formula & symmetry & case & theory & DOS within ~0.2 eV of EF [states/eV per atom] & ⟨vF⟩ [10⁵ m/s] & energy difference ΔE with respect to the unstrained lattice [meV per atom] & stress in shear [GPa] \\
\hline
orthorhombic titanium monosilicide (TiSi) & Cmmm & under +2.25% shear between [010] and [001] & PW91 & 0.587 & 4.213 & -0.239 & -0.140 \\